Computed values

At the r2SCAN level, Mg3TiRh4 (P4/mmm) shows a modulus of elasticity in shear of 75.1 GPa, a Young's modulus of 193 GPa, a Poisson ratio of 0.28, a theoretical density of 7.57 g/cm^3, a K of 148 GPa and an AU of 0.02.
According to r²SCAN+rVV10 shifted to the HSE06 gap, Cs2CdZnP2 (Ibam) has a n(0) of 2.80, a high-frequency dielectric constant of 7.85, a refractive index at a wavelength of 589 nm of 3.27, a long-wavelength birefringence of 0.238, a birefringence at 589 nm of 0.488 and an E_onset (direct absorption, α = 1/μm) of 1.84 eV.
At the r2SCAN level, Ag₆SnBi (P6̄m2) shows a number of electrons in occupied 6s states per Bi atom of 1.9, a DOS-weighted average of E − EF over occupied Bi 6s states of -11.19 eV, a number of electrons in occupied 6p states per Bi atom of 3.8 and a DOS-weighted average of E − EF over occupied Bi 6p states of -3.36 eV.
At the r2SCAN level, CaAu2Bi (Amm2) shows a real part ε1 of the complex permittivity for 633 nm light of -8.8 and an imaginary relative permittivity (2nk) at 633 nm of 26.
According to r²SCAN+rVV10, Ba₃InBi₃ (P6₃/m) has a number of electrons in occupied 5p states per Ba atom of 6.0, a band center ε_5p − E_VBM of occupied Ba states of -13.61 eV, a number of electrons in occupied 5s states per In atom of 1.2, a band center ε_5s − E_VBM of occupied In states of -5.28 eV, a number of electrons in occupied 5p states per In atom of 2.0 and a number of electrons in occupied 6s states per Bi atom of 1.8.
At the r2SCAN level, KThF₅ (C2/c) shows a number of electrons in occupied 3p states per K atom of 6.0, a band center ε_3p − E_VBM of occupied K states of -8.99 eV, a number of electrons in occupied 6d states per Th atom of 1.1, a band center ε_6d − E_VBM of occupied Th states of -2.29 eV, a number of electrons in occupied 5f states per Th atom of 0.6 and a band center ε_5f − E_VBM of occupied Th states of -1.31 eV.
According to r2SCAN, EuAuAl (Pnma) has a number of electrons in occupied 3p states per Al atom of 2.2 and a DOS-weighted average of E − EF over occupied Al 3p states of -2.62 eV.
At the r²SCAN+rVV10 level, C10H20I2N2O2Si2 (P21/c) shows a formation enthalpy of -0.3 eV atom⁻¹.
At the r2SCAN level, BaSrGe (P4/nmm) shows an elastic stiffness constant C11 of 49.7 GPa, an elastic stiffness constant C12 of 3.3 GPa, an elastic stiffness constant C13 of 19.8 GPa, an elastic stiffness constant C33 of 53.6 GPa, an elastic stiffness constant C44 of 7.6 GPa and an elastic stiffness constant C66 of 17.5 GPa.
According to r2SCAN, K4GeO4 (P-1) has an elastic stiffness constant C44 of 18.8 GPa, an elastic stiffness constant C55 of 18.2 GPa, an elastic stiffness constant C66 of 15.9 GPa, an elastic stiffness constant C14 of -4.1 GPa, an elastic stiffness constant C15 of 10.3 GPa and an elastic stiffness constant C16 of -5.7 GPa.
At the r²SCAN+rVV10 level, C₁₃H₇F₄N (Pc) shows an energy above the hull (EAH) of 363 meV per atom, an E_coh of 5.29 eV atom⁻¹ and a theoretical density of 1.68 g/cm^3.
According to r2SCAN, Au2CuAl (I-4m2) has an EFG tensor eigenvalue Vzz for Cu of 0.85 ×10²¹ V/m², a η of the EFG at Cu of 0.00, an abs(CQ) for Cu of 4.55 MHz, a frequency of the uppermost Cu NQR line of 2.27 MHz, an EFG tensor eigenvalue Vzz for Al of 0.53 ×10²¹ V/m² and a η of the EFG at Al of 0.00.